formula, space group, case, functional, remark, mean atomic volume [Å³ per atom]
BaTiWO6, P312, -, LDA+U, -, 14.3
Pt5Au intermetallic, P4/mmm, "(001) biaxial strain, ε = +1.2%", HSE06, -, 15.6
Cd2Mg5Se7, R3m, -, r2SCAN, -, 27.0
CH4, I-43m, -, vdW-DF3-opt2, "doubtful: the pseudopotential, basis or grid may have caused an error", 9.1